Computed values

compound & space group & theory & remark & result & measured \\
\hline
cubic RbPdVF6 & No. 216 & r²SCAN+U & - & D_calc 4.22 g cm⁻³; formation energy with respect to competing phases 111 meV/atom & - \\
tetragonal CaNiRhP2 & No. 139 & DFT-r2SCAN & - & bulk modulus B 141 GPa & - \\
cubic Sr2ScNbO6 & No. 225 & r²SCANh & - & V/N 13.2 A^3/atom & - \\
monoclinic Sn3WO6 & No. 15 & r²SCAN+rVV10 & - & theoretical bandgap energy 2.09 eV & - \\
triclinic Na2Zn(C2O4)2 & No. 2 & DFT-HSE06 & - & E_form -1.41 eV/atom & - \\
rhombohedral Ni3Bi2S2 & No. 166 & DFT-r2SCAN & - & D_calc 8.68 g cm⁻³; atomisation energy per atom 3.75 eV/atom; density of states at the Fermi energy 0.412 per eV per atom & Ni3Bi2S2 (parkerite, Pmc21): density 8.4 g/cm³ \\
triclinic LiNiFeV2O8 & No. 1 & r²SCAN+U & - & theoretical bandgap energy 2.52 eV & - \\
tetragonal CsRb4Au5 & No. 87 & DFT-PBE & - & theoretical minimum direct band gap 2.28 eV & - \\
monoclinic Cs8Co2S5Br3 & No. 8 & DFT-r2SCAN & - & E_form -1.32 eV/atom & - \\
orthorhombic HfTiCu & No. 63 & DFT-PBE & - & net magnetic moment μ 0.00 μ_B/atom & - \\
RbK2CrO4 & I-42m & r²SCAN+U & the magnetic order is undecided & net magnetic moment μ 0.00 μ_B/atom & - \\
monoclinic NaNiRuO4 & No. 13 & r²SCAN+U & - & D_calc 4.83 g cm⁻³; formation energy with respect to competing phases 47 meV/atom & - \\